HSE06 gives GaV2O6 (Cm, no. 8) (remark: the magnetic order is undecided) a net magnetic moment μ of 0.00 Bohr magnetons per atom. r2SCAN+rVV10 gives CrO2 (Pmmn, no. 59) a net magnetic moment μ of 0.67 Bohr magnetons per atom. In experiments on CrO2 (rutile, P42/mnm), the saturation moment per atom is 0.69 μB. r2SCAN gives GaHf2O4 (P21/m) a net magnetic moment μ of 0.00 Bohr magnetons per atom. PBEsol predicts that Fe3TiN4 (I-42m) has a net magnetic moment μ of 0.00 Bohr magnetons per atom. r2SCAN gives Y4B (Cmcm, no. 63) (remark: the magnetic order is undecided) a net magnetic moment μ of 0.48 Bohr magnetons per atom. r2SCAN gives spinel Y2MgTe4 a net magnetic moment μ of 0.00 Bohr magnetons per atom. r2SCAN gives Mo2FeB2 (P-6m2) a net magnetic moment μ of 0.00 Bohr magnetons per atom. r2SCAN+rVV10 gives In3NbS6 (I-4m2) (remark: the magnetic order is undecided) a net magnetic moment μ of 0.10 Bohr magnetons per atom. r2SCAN predicts that Nb2Be17 (I4/mcm) has a net magnetic moment μ of 0.00 Bohr magnetons per atom. r2SCAN+rVV10 predicts that Rb12GaGe4TaS18 (Cm, no. 8) has a net magnetic moment μ of 0.00 Bohr magnetons per atom. r2SCAN gives Hf6CrMn3Ga2N2 (Imma, no. 74) (remark: the magnetic order is undecided) a net magnetic moment μ of 0.00 Bohr magnetons per atom. r2SCAN+rVV10 gives Cu5InTe4 (Pm, no. 6) a net magnetic moment μ of 0.00 Bohr magnetons per atom.